DFT results

[DD-PBE0 on HSE06 geometries] 4H-SiC [P63mc, No. 186], C_Si–O_C center, 4H polytype, C(h) and Si(k) sites, q = +1, S = 1/2, symmetry ~Cs: net spin on all the C atoms = 0.72 electrons, net spin on all the O atoms = 0.02 electrons, net spin on all the Si atoms = 0.26 electrons
[r2SCAN] non-crystalline In–Ga–Zn oxide with [In]:[Ga]:[Zn] = 1:1:2, O atom (bonded to 1 Ga and 2 Zn; 4.00 Å from the defect) at an O vacancy holding two H (charge 0; as two H on metals; the missing O was bonded to 1 Ga and 2 Zn; nearest metals Ga at 1.9 Å, Zn at 1.9 Å, Zn at 2.1 Å, Zn at 3.1 Å and Ga at 3.3 Å) (remark: not checked against measurements; a learned potential made the glass; with the core hole its sign may differ): initial-state O 1s binding-energy shift (relative to its element's mean in the defect-free film) = -0.01 eV, initial-state O 1s binding-energy shift (relative to the same atom without the defect) = -0.02 eV
[LAK on r2SCAN geometries] In-Ga-O in the amorphous phase (In:Ga at. ratio 2:1), O atom (bonded to 1 In and 2 Ga at 1.82 to 2.16 Å), defect-free, melt-quenched sample 5 (remark: such values missed their lab check; a learned potential made the glass): quadrupole coupling C_Q of ¹⁷O = 5.27 MHz
[optB88-vdW//rev-vdW-DF2] reaction Ru(CH2CHCH2)2(cod)* → Ru(CH2CHCH2)(CH2CCH2)(cod)* + H* on Ru(0001) precovered with 7.5 NH per nm², 1.59 nm² cell, cod: 1,5-cyclooctadiene (remark: the same calculation in rev-vdW-DF2 missed its lab check on clean surfaces' barriers; the layer has a lower arrangement that the search missed): activation barrier from the adsorbed reactant = 0.92 eV
[LAK on r2SCAN geometries] non-crystalline In–Ga–Zn oxide with [In]:[Ga]:[Zn] = 2:3:1, H atom (of a hydroxyl; nearest O at 0.989 and 1.85 Å; its O has Ga at 1.90 Å (which has 4 O), In at 2.24 Å (6 O), In at 2.57 Å (4 O)) at interstitial H (charge -1; as a hydroxyl; nearest metals Ga at 2.4 Å, Ga at 2.8 Å, Zn at 2.8 Å, In at 2.9 Å and In at 3.1 Å) (remark: such values missed their lab check, which had only other elements; a learned potential made the glass; it may ionize in a larger cell; metals trap two of the electrons, and in HSE06 such forms are almost never as stable as charge +1; includes a lasting rearrangement of the glass): quadrupole coupling C_Q of ²H = 0.226 MHz, field-gradient asymmetry η = 0.08
[DD-PBE0 on HSE06 geometries] monoclinic HfO2 [P21/c], La on Hf's site next to La on Hf's site, charge -1, spin 1/2, about C1 symmetry, nucleus: O with 2 Hf at 2.15 to 2.16 Å and 1 La at 2.54 Å, with the most spin (remark: this charge is never the stable one): isotropic ¹⁷O hyperfine coupling a = -45.2 MHz, axial ¹⁷O hyperfine coupling b (A∥ = a + 2b) = -120 MHz, quadrupole coupling eQVzz/h of ¹⁷O = -14.1 MHz, net spin on the atom (in its Voronoi cell) = 0.799 electrons
[HSE06 ΔSCF on r2SCAN+rVV10 geometries] β-Si3N4(0001) surface with 6.0 NH2 and 6.0 NH groups per nm², Si atom (in Cl4Si2; bonded to 3 Cl and Si) of the adsorbed product of the step N-Si(SiCl3)Cl2* + H → N-Si(SiCl3)Cl* + HCl (earlier: Si2Cl6 binds at N-H and loses Cl as HCl; SiCl3 = trichlorosilyl), θ = 0.67 nm⁻² (remark: its lab check passed, but had no case like this; the product may have lower forms): core-level Si 2p3/2 binding energy (from the vacuum level of the adsorbate-free surface, calibrated to one measured line) = 107.20 eV, core-level Si 2p3/2 binding-energy shift (relative to the substrate's own line) = 2.53 eV
[PBEsol + non-self-consistent spin-orbit coupling on rescaled r2SCAN geometries] PtAl2 [Fm-3m, No. 225], suspended (100)-oriented film, 0.79 nm in thickness,, 5 atomic layers, Al-terminated on both sides, T = 300 K, transport along [011] (remark: not checked against measurements): ballistic conductance per width (Fermi level shifted by -0.2 eV) = 6.13 G₀/nm, ballistic conductance per width (Fermi level shifted by -0.1 eV) = 6.17 G₀/nm, ballistic conductance per width (Fermi level shifted by +0.1 eV) = 6.31 G₀/nm, ballistic conductance per width (Fermi level shifted by +0.2 eV) = 6.13 G₀/nm